orthorhombic Hf3GaN (hafnium gallium nitride) in Cmcm, point defect H_i⁰, 30-atom supercell by r2SCAN+SOC => near-Fermi-level density of states (DOS, window half-width ≈ 0.4 eV) 0.451 states/eV per atom
Mg2Hg8SeS7Te2 in C2 by r2SCAN meta-GGA => density 6.703 g cm⁻³, average nearest-neighbour interatomic distance 2.569 angstrom, unit-cell parameter a 6.075 angstrom, b 29.70 angstrom, length of lattice vector c 6.075 angstrom, conventional-cell β 90.06 degrees
hexagonal Pd6Sb2P(10-10) surface in P-62m, 12.0 Å thick layer by optB88-vdW (remark: doubtful: it includes the strain energy of another functional's geometry) => surface energy γ 0.74 J/m2
tetragonal intermetallic Ru2Ni2Cu(110) surface in I4/mmm, 7.4 Å thick layer by BEEF-vdW (remark: doubtful: it includes the strain energy of another functional's geometry) => surface energy γ 2.42 J/m2
cubic NpP (neptunium phosphide) in Fm-3m, point defect Nb_Np, 1 of 16 replaced by r2SCAN meta-GGA (remark: doubtful: it includes the strain energy of another functional's geometry) => substitution energy E_sub 1.21 eV
tetragonal intermetallic La4PdAg3 in P4/mmm by GGA-PBEsol => near-Fermi-level density of states (DOS, window half-width ≈ 0.4 eV) 1.018 states/eV per atom
tetragonal MgV2O4 (magnesium vanadium oxide) in I4_1/amd, point defect Pd_V, 1 of 8 replaced by r2SCAN meta-GGA => DOS spin polarization near EF -3.89 %, net spin magnetization integrated over the cell 1.153 μB, largest local spin magnetic moment μ_spin 1.615 μB
tetragonal intermetallic MoRu2Al(110) surface in P4/mmm, 6.3 Å thick layer by GGA-PBEsol => WF 4.84 eV